Computed values

Cd4ZnSTe4 (space group R3m); Stillinger-Weber (force field); K0: 48 GPa